Computed values

With DFT-r2SCAN, we obtain for RuAsO4 (I4_1md, No. 109) a ΔEf of -1.18 eV/atom.
Calculations on lead lanthanum chloride (PbLa2Cl8) (C2/m, No. 12) with DFT-r2SCAN yield a r²SCAN bandgap excluding SOC of 3.82 eV.